At the r2SCAN meta-GGA level, Na₈Sr₃MgNi₄F₂₄ (P1) shows a computed E_g (Na fully extracted) of 1.15 eV. At the r2SCAN meta-GGA level, NaMn₃O₆ (Cmcm) (element: Na) shows a computed E_g (Na fully extracted) of 2.09 eV.